DFT results

Cs3TlPb4 (Pmmn) | HSE06 | calculated direct gap E$_g$^dir: 0.95 eV
RaBaPo$_2$ (P$\bar{3}$m1) | HSE06 | calculated direct gap E$_g$^dir: 2.18 eV
RbClF4 (I4/mcm) | HSE06 | calculated direct gap E$_g$^dir: 5.62 eV
β-thorium tetrachloride | HSE06 | calculated direct gap E$_g$^dir: 5.40 eV
strontium cyanate (P2$_1$/c) | HSE06 | calculated direct gap E$_g$^dir: 3.83 eV
CsHgBO$_3$ (C2/c) | HSE06 | calculated direct gap E$_g$^dir: 3.59 eV
Pb5O4S (P21/m) | HSE06 | calculated direct gap E$_g$^dir: 2.61 eV
Na$_6$Ge$_2$O$_7$ (C2) | HSE06 | calculated direct gap E$_g$^dir: 4.64 eV
GePH$_2$ (I4$_1$) | HSE06 | calculated direct gap E$_g$^dir: 3.91 eV
Ti2O(PO4)2 (I4/m) | r²SCAN | calculated direct gap E$_g$^dir: 3.74 eV
cadmium sulfate (R$\bar{3}$) | HSE06 | calculated direct gap E$_g$^dir: 4.56 eV
SrAuF (P4/nmm) | HSE06 | calculated direct gap E$_g$^dir: 1.06 eV